{"formula": "3C-SiC", "sg": "F-43m", "case": "Sn on C's site, charge +2, 2 unpaired electrons, no free-carrier scattering, 1e20 defects/cm³", "xc": "HSE06 (partly with r2SCAN force constants) + T-matrix and Boltzmann transport", "remark": "the same calculation in r2SCAN missed its lab check on dopants that give free carriers; the defect's scattering is probably a little low; leaves out scattering by the defect's spin or reorientation; may not be converged in the phonon mesh; rough, as its electronic state depends on the k-points", "reduction of the lattice thermal conductivity at 300 K [%]": 72, "added thermal resistivity at 300 K [m K/kW]": 4.7}